First-principles data

When Ga replacing B (Ga_B) in cubic BAs (space group F-43m) (1 in every 16 substituted) is calculated with TM (remark: doubtful: it includes the strain energy of another functional's geometry), the substitution energy E_sub is 0.8 eV.